Simulation summary

r2SCAN meta-GGA run on FeZr2Sb (No. 11) finished: mean Bader charge (Zr) = 1.33 e, mean Bader charge (Fe) = -1.25 e, mean Bader charge (Sb) = -1.41 e
r2SCAN meta-GGA run on Au3Sn2Sb (C2/c) finished: mean Bader charge (Au) = -0.65 e, mean Bader charge (Sn) = 0.73 e, mean Bader charge (Sb) = 0.49 e
r2SCAN+U run on V4O3F9 (P1) finished: mean Bader charge (V) = 2.27 e, mean Bader charge (O) = -0.90 e, mean Bader charge (F) = -0.71 e
r2SCAN+rVV10 run on Rh(NH3)3Cl3 (triamminetrichlororhodium(III)) (No. 11) finished: mean Bader charge (Rh) = 1.11 e, mean Bader charge (N) = -1.09 e, mean Bader charge (H) = 0.44 e, mean Bader charge (Cl) = -0.61 e